Calculated properties

a-InGaZnO<sub>4</sub> (6.9 OH/nm²), band of the rock of CH3 bonded to C (mixed with the C-C stretch of CH3 bonded to C; the highest in wavenumber of 3 such; one mode per cell) at the reacting site before the step O-H* + O-SiH2(NHtBu)* → (O)2SiH2* + tBuNH2 (earlier: SiH2(NHtBu)2 binds at O-H and loses NHtBu as tBuNH2), cell area 1.2 nm² by r²SCAN+rVV10 (remark: such values missed their lab check in r2SCAN+rVV10; one small patch, and a learned potential made the glass) -> harm. freq. 1219 cm⁻¹
PtSSe (S-Pt-Se from the bottom) on HfS<sub>2</sub> bilayer sliding from AbC AcB to AbC BaC stacking, stacking notation starts at the bottom, capitals mark anions, common in-plane lattice imposed on the layers by optB86b-vdW (remark: not checked against measurements; sensitive to the choice of valence shells) -> work of separation of the AbC AcB stacked bilayer 21.76 meV/Å^2, sliding energy barrier from AbC AcB stacking 19.48 meV per unit cell, E<sub>b</sub> per area for sliding from AbC AcB stacking order 1.717 meV/Å^2, sliding energy barrier from AbC BaC stacking 11.94 meV per unit cell, maximum interlayer shear stress for sliding out of AbC AcB stacking 378 MPa
Br-substituted α-Al<sub>2</sub>O<sub>3</sub>(0001) (initially bare, 5.1 O replaced per nm², 2 Br per replaced O), removal of one surface atom as AlBr3(g), 1.37 nm² surface cell by RPBE//r²SCAN+rVV10 (remark: not checked against measurements; a rebuilt layer, which a real surface needn't reach; an upper bound) -> lowest-energy removal cost among the sites examined, any ligands taken off the surface -0.02 eV
reaction Ir(C2H4)2(acac)* → Ir(CH3C(O)CC(CH3)O)(C2H4)2* + H* on Ir(111) precovered with 15.5 Zn per nm², 1.61 nm² cell, acac: acetylacetonate by r²SCAN+rVV10//rev-vdW-DF2 (remark: the same calculation in rev-vdW-DF2 missed its lab check on clean surfaces' barriers; the barrier may be far too high, as the path may not begin at the reactant's lowest pose) -> E<sub>TS</sub> − E<sub>IS</sub>, with the adsorbed reactant as initial state 1.30 eV, E<sub>TS</sub> − E(gas-phase reactant) 0.27 eV
aqueous-phase OH⁻ attack cleaving the Sn–N linkage of the SnF<sub>3</sub>-NHSn(OH)<sub>3</sub> cluster representing an oxidized tin nitride surface, explicit solvation by 3 extra waters, 1 molar etchant, hydrolytic mechanism by ωB97M-V/SMD//B3LYP-D4 (remark: this method missed its lab check; includes the metal's uptake of water; the metal may hold too few waters; forms with a further bridge, which can be much lower, were left out) -> Gibbs free energy of the reactant complex relative to the separated reactants at 25 °C -251.3 kJ mol⁻¹, Gibbs free energy of the product complex relative to the separated reactants at 25 °C -244.4 kJ mol⁻¹
clean InP(001)-(2×4) in the mixed-dimer model, neutral O atom on P's site, 2.77 nm² surface cell by r²SCAN+rVV10 (remark: this method missed its lab check) -> segregation energy from the seventh atomic layer to the third atomic layer (negative if favourable) -0.72 eV, seventh-to-fifth-layer segregation energy, negative if favorable -0.24 eV
bare β-Ga2O3(010), Al atom (in CH3AlCl; bonded to C and Cl, and to 2 O of the surface) of reacted AlMe2Cl (split into CH3AlCl (on Ga and O) and CH3 (on Ga)), coverage 0.73 per nm² by r²SCAN ΔSCF on r²SCAN+rVV10 geometries (remark: its lab check passed, but had no case like this; the surface is metastable, as it has a lower form; its calibration, in a metal, may not carry over; other products may be lower) -> binding energy E<sub>b</sub> of the aluminum 2p3/2 level with respect to the vacuum level of the surface without adsorbates (calibrated to one measured line) 80.05 eV
Ti2N (P42/mnm), anti-rutile-type structure, in tension along [100], other stresses relaxed by r2SCAN -> tensile stress (true) at 1% extension 1.59 GPa, tensile stress (true) at 2.5% extension 4.22 GPa, tensile stress (true) at 5% extension 8.99 GPa, tensile stress (true) at 7.5% extension 13.8 GPa, tensile stress (true) at 10% extension 18.1 GPa, tensile stress (true) at 12.5% extension 21.9 GPa
non-crystalline In-Ga oxide of metal composition In:Ga = 1:1, O atom (neighbours Ga at 1.85 Å (which has 5 O), Ga at 2.02 Å (5 O), In at 2.19 Å (6 O), In at 2.31 Å (6 O)), defect-free, melt-quenched sample 8, broadened by 1 eV, energy scale aligned to the experimental peak of ZnO by r²SCAN with half a core hole (remark: such values missed their lab check; a learned potential made the glass) -> O K-edge onset energy (σ = 0.25 Mb) 532.75 eV, O K-edge XAS intensity-weighted average energy (IWAE, 528–548 eV) 538.92 eV, oxygen K-edge absorption peak energy (1st of 2 peaks) 536.3 eV, hν at the 2nd of 2 O K-edge absorption maxima 539.5 eV
amorphous indium gallium zinc oxide with an atomic ratio of In:Ga:Zn = 1:3:2, O atom (of a hydroxyl; neighbours Ga at 1.91 Å (which has 4 O), Ga at 1.94 Å (5 O); H at 0.997 Å; 1.0 Å from the defect) at interstitial H (charge +1; as a hydroxyl; nearest metals Ga at 2.4 Å, Ga at 2.5 Å, Ga at 2.5 Å, Zn at 2.6 Å and In at 3.1 Å) by r²SCAN with half a core hole (remark: such values missed their lab check; a learned potential made the glass) -> O K-edge XAS onset shift vs. the same atom in the defect-free structure 1.78 eV, ΔE<sub>centroid</sub> (O K-edge XAS, relative to the same atom without the defect) 1.42 eV
C (Fd-3m), B on C's site next to Mg on C's site, charge +1, C3v symmetry, atom: the defect's B, with 3 C and 1 Mg as neighbours by r2SCAN -> highest single-atom vibrational wavenumber with all other atoms frozen 1001 cm⁻¹, ν̃_E (intermediate-stiffness axis, all other atoms fixed) 996 cm⁻¹, Einstein wavenumber along the softest principal axis (all other atoms fixed) 928 cm⁻¹
gas-phase insertion Ti(CH3)2Cp2 + SiCl2 → Ti(SiCl2CH3)(CH3)Cp2 by ωB97X-D3(BJ) -> partial charge on the product's titanium atom (Hirshfeld scheme) 0.23 e, partial charge on the product's silicon atom (Hirshfeld scheme) 0.23 e